First-principles data

| Compound | Symmetry | Functional | Computed band gap [eV] |
|---|---|---|---|
| Co4Hf3Si4 | Immm | DFT (PBE) | 0.0 |
| PtI2 | Im-3m | r²SCAN+rVV10 | 0.1 |